r2SCAN+U gives Rb2MnCl2F4 (space group I4/mmm) a V/N of 20.0 Å³/atom. r²SCAN predicts that Mg2ZrNb3N6 (space group C2/m) has a real part of the dielectric function at 633 nm of -3.3 and an optical dielectric constant (imaginary part, 633 nm) of 10. r²SCAN predicts that ZrCuIn2 (space group P4/mmm) has a σ_abs/V for a small spherical nanoparticle in water at λ = 400–700 nm of 12 μm²/μm³ and a σ_abs/V for a small spherical nanoparticle in water at λ = 700–1350 nm of 7.0 μm²/μm³. r²SCAN gives Ti4GeN2 (space group Cmcm) an average Ti Bader charge of 1.38 e, an average Ge Bader charge of -1.71 e and an average N Bader charge of -1.90 e. r²SCAN gives CaPuO2I (space group P21/m) a net spin moment of 0.00 μB per atom. r²SCAN predicts that BaIn2F8 (space group C2/m) has a m_e* of 0.49 m0. r²SCAN gives TlCd(NO2)3 (space group R3) a m_e* of 3.30 m0. r2SCAN+rVV10 predicts that CdBiSb (space group P1) has a second-order elastic constant C45 of 3.4 GPa, a second-order elastic constant C46 of 3.3 GPa and a second-order elastic constant C56 of 9.1 GPa. r²SCAN predicts that La2Pd5Sn (space group I4mm) has an ω_p of 1.77 eV, a square root of the mean-square Fermi velocity of 4.77 ×10⁵ m/s, a λ × ρ_0 of 83.0 ×10⁻¹⁶ Ω m², a lowest plasma frequency ω_p of 1.61 eV, a largest principal plasma frequency of 2.05 eV and a ρλ product along the best axis of 55.8 ×10⁻¹⁶ Ω m². r2SCAN+rVV10 gives Ba2In2As2P (space group C2/m) an In–P nearest-neighbor distance of 2.58 Å, an In–As nearest-neighbor distance of 2.66 Å and a Ba–P nearest-neighbor distance of 3.20 Å. r²SCAN gives CaRuB4 (space group Cmmm) a ρλ product along the least favorable axis of 33.5 ×10⁻¹⁶ Ω m². r2SCAN+rVV10 gives C11H12F2N4O3 (space group P21) a V/N of 8.9 Å³/atom. r2SCAN+U gives UMoO5 (space group C2/c) a U-site μ_spin magnitude (incl. SOC) of 0.18 μ_B, a Mo-site μ_spin magnitude (incl. SOC) of 1.01 μ_B and a total spin magnetization with SOC of 1.97 μB per formula unit. r2SCAN+rVV10 predicts that Sr2CeHfAs4 (space group P2/m) has an electron effective mass for density of states calculations of 0.92 m0, a CB effective density of states at room temperature of 2.2e+19 cm^-3, an energy separation to the next conduction band of 0.00 eV, an effective mass of a hole (m*_h) of 0.69 m0, a hole DOS mass m_dh of 0.86 m0 and a N_V (300 K) of 2e+19 cm^-3. r2SCAN+rVV10 predicts that KCr5Te8 (space group C2/m) has a shear modulus of 20.7 GPa, a Young's modulus E of 52.8 GPa, a ν of 0.27, a density ρ of 5.82 g/cm3, a bulk modulus under hydrostatic loading of 38.0 GPa and a universal anisotropy index A^U of 0.40. r²SCAN gives Al (space group R-3m) a real part of the dielectric function at 633 nm of -63 and an optical dielectric constant (imaginary part, 633 nm) of 20.